Calculated properties

With LAK, we obtain for Zr2Ru3NiSiGe2 in Pm (remark: doubtful: it includes the strain energy of another functional's geometry) an excess enthalpy over a mechanical mixture of Amm2 Zr<sub>2</sub>Ru<sub>3</sub>NiSi<sub>3</sub> and Amm2 Zr<sub>2</sub>Ru<sub>3</sub>NiGe<sub>3</sub> of 7.348 meV atom⁻¹.
Calculations on orthorhombic Zr<sub>2</sub>Ru<sub>3</sub>NiSi<sub>2</sub>Ge in Amm2, orthorhombic with LAK (remark: doubtful: it includes the strain energy of another functional's geometry) yield an excess enthalpy over a mechanical mixture of Amm2 Zr<sub>2</sub>Ru<sub>3</sub>NiSi<sub>3</sub> and Amm2 Zr<sub>2</sub>Ru<sub>3</sub>NiGe<sub>3</sub> of 23.75 meV atom⁻¹.